(11$\bar{2}$0)-oriented W$_{2}$MoSiC$_{4}$ surface (#156), d$_{slab}$ = 4.7 Å; mTASK; VBM depth below vacuum: 4.1 eV
Sc2TiRh5B2 (P4/mbm), P substituting for B, 1 in 8; hybrid DFT (HSE06); N(E) within ~0.4 eV of E$_{F}$: 0.202 states/eV per atom
Pd$_{4}$Cu$_{3}$In$_{2}$ (#12); hybrid DFT (HSE06); N(E) within ~0.4 eV of E$_{F}$: 0.264 states/eV per atom; G$_{H}$: 32.35 GPa; Young's modulus (Voigt–Reuss–Hill average): 89.94 GPa; maximum zone-centre vibrational frequency of the computational cell: 194.7 1/cm; isotropic Poisson ratio (VRH): 0.390; longitudinal wave speed c$_{L}$ in a polycrystal: 4.171 km s⁻¹
(100)-oriented HfCoSi$_{3}$ surface (#65), d$_{slab}$ = 3.8 Å; r²SCAN+rVV10; electron work function: 4.8 eV
CaAl$_{4}$ (#139), Sc$_{Ca}$, on 1 of 9 sublattice sites; DFT (PBEsol); substitution energy E$_{sub}$: 0.8 eV
YScN$_{2}$ (#160), neutral V$_{Sc}$ (site 2 of 4), supercell of 48 atoms; r²SCAN+D3(BJ) (remark: doubtful: the moment doesn't fit the electron count, so bands are partly filled on this k-mesh); total magnetization of the cell: 2.136 μ_B; largest local magnetic moment (spin contribution): 0.286 μ_B
(010)-oriented Mn$_{2}$TiS$_{4}$ surface (#8), d$_{slab}$ = 6.4 Å; DFT (PBEsol); surface energy per unit area: 0.9 J m⁻²
Cd$_{2}$Zn$_{6}$S$_{5}$Se$_{3}$ (#156), neutral S$_{Se}$ (next to 4 Cd), 48-atom simulation cell, with respect to the elemental phases; hybrid DFT (HSE06) (remark: doubtful: it includes the strain energy of another functional's geometry); energy of formation: -0.2 eV
W$_{2}$Mo$_{3}$Se$_{10}$, ultrathin sheet; LAK; EA: 3.7 eV
ordered CdS0.25Se0.25Te0.5 (P-4m2, tetragonal), neutral Se vacancy defect, relative to the pure elements, supercell of 32 atoms; WC (remark: doubtful: it includes the strain energy of another functional's geometry); energy of formation: 2.8 eV
Na$_{2}$CdBr$_{4}$ (#65), Pb$_{Na}$, on 1 of 8 sublattice sites; DFT (LDA); substitution energy E$_{sub}$: 3.5 eV
eta2-AlCu, Pd$_{Al}$ (next to 5 Al and 6 Cu), on 1 of 15 sublattice sites; HISS; N(E) within ~0.4 eV of E$_{F}$: 0.179 states/eV per atom
Sc$_{3}$C$_{2}$Sb (#194); r²SCAN+D3(BJ)-ATM; N(E) within ~0.4 eV of E$_{F}$: 0.529 states/eV per atom
TlCuBiCl6 (C2); DFT (PBEsol); volume: 29 Å^3/atom
Ba3Sr2CaO6 (P-62m); SevenNet-0 (machine-learned potential); volume: 19 Å^3/atom
HgZn$_{3}$Se$_{2}$Te$_{2}$ (#160); hybrid DFT (HSE06); calculated largest eigenvalue gap in the neighborhood of the Fermi level: 0.475 eV; calculated HOMO-LUMO gap: 0.475 eV
Zr$_{5}$C$_{4}$N (#71), neutral V$_{C}$ (site 2 of 2), supercell of 30 atoms; DFT (r2SCAN); mean outward NN displacement Δr around the defect: 0.109 Å; maximum change in position of a host atom: 0.131 Å
Mg2RuH4 (Cmcm), Li substituting for Mg, 1 in 16; DFT (PBEsol); substitution energy E$_{sub}$: 0.9 eV
Ti2Ge (I4/mmm), (001) surface, 7.1 Å film; DFT (PBEsol); surface energy per unit area: 1.8 J m⁻²
Sc4Te3Se3 (C2); SevenNet-l3i5+D3(BJ) (machine-learned potential); G$_{H}$: 20.68 GPa; Young's modulus (Voigt–Reuss–Hill average): 55.50 GPa; maximum zone-centre vibrational frequency of the computational cell: 278.5 1/cm; formation energy referenced to the R$\bar{3}$c phases of Sc$_{2}$Te$_{3}$ and Sc$_{2}$Se$_{3}$: 15.89 meV/atom; isotropic Poisson ratio (VRH): 0.342; longitudinal wave speed c$_{L}$ in a polycrystal: 4.128 km s⁻¹
(110)-oriented Pd$_{4}$Cu$_{5}$ surface (#139), d$_{slab}$ = 5.7 Å; DFT (r2SCAN); mean nearest-neighbour distance: 2.584 Å; film thickness measured between the outermost atomic centers: 3.986 Å; shortest nearest-neighbor distance: 2.559 Å
(11$\bar{2}$0)-oriented Cs$_{5}$CuBi$_{2}$ surface (#166), d$_{slab}$ = 6.4 Å; hybrid DFT (HSE06); EA: 1.3 eV
Ti$_{3}$C (#71); hybrid DFT (HSE06) (remark: doubtful: it includes the strain energy of another functional's geometry); E$_{form}$: -0.5 eV/atom
Co$_{2}$FeAl (#225), Si$_{Al}$, on 1 of 8 sublattice sites; PBEsol+DMFT; largest local d moment surviving at long times in the paramagnet: 2.561 μ_B; largest instantaneous d-shell magnetic moment: 2.771 μ_B